Computed values

the first transition state in the aqueous oxidation of the Ge-H bond of GeH(GeH3)(OH)-H (a cluster model of germanium) by H2O2 (3 further explicit waters, etchant at 1 mol/L, multistep oxidation; at this point: Ge-O forms and 2 H transfers) was studied in B3LYP-D4/C-PCM, where its distance between the central Ge and the leaving H equals 1.542 Å, its modulus of the imaginary frequency ωi equals 181 cm⁻¹, its forming Ge–O bond distance equals 2.162 Å and its angle θ between the incipient bond and the bond to the leaving group (LG) equals 86 °.
Within B3LYP-D4/C-PCM, the second transition state in the aqueous oxidation of the Ge-H bond of Ge(SiH3)2(OH)-H (a cluster model of SiGe) by H2O2 (3 further explicit waters, etchant at 1 mol/L, multistep oxidation; at this point: H-O forms, Ge-H breaks and O-O breaks) is found to have a distance between the central Ge and the leaving H of 1.612 Å and a modulus of the imaginary frequency ωi of 726 cm⁻¹.